First-principles data

## SnSrN (P4/nmm)
TM results
formation enthalpy: -0.59 eV per atom

## Cu2Ni (I4/mmm), -1.6% [110] uniaxial strain
r2SCAN results
lowest zone-center optical phonon frequency (negative if imaginary): 155.3 cm-1

## HfGe3Zr4N2 (Fmmm)
r2SCAN results
lowest zone-center optical phonon frequency (negative if imaginary): -167.8 cm-1

## ScLaO4 (Cm)
r2SCAN results
calculated E_g: 3.85 eV

## BiNaSSe (R3m)
r2SCAN results
volume: 25.3 Å³ per atom

## Al3GaSb4 (P-43m)
PBEsol results
maximum zone-centre vibrational frequency of the computational cell: 327.4 cm-1
mixing energy relative to GaSb and AlSb in the F-43m structure: 2.975 meV atom⁻¹

## AlIn2Ir3 (P4/mmm), biaxial ε_∥ = +2.4%, (001) plane
TM results
N(E) within ~0.2 eV of E_F: 0.323 states/eV per atom
E(ε) − E(0): 13.95 meV atom⁻¹
mean in-plane stress (negative in compression): 5.582 GPa

## NbPt2 (Immm)
SOGGA11 results
remark: without LO-TO splitting
highest Γ-point phonon frequency: 182 cm-1